## TiAl2, (010) film, about 12 Å thick, with Si for the outermost Al
GGA-PBE results
average distance from each atom to its closest neighbor: 2.734 Å
out-of-plane distance between the outermost atoms: 10.10 Å
distance from a substituent to the closest unsubstituted atom of the slab: 2.809 Å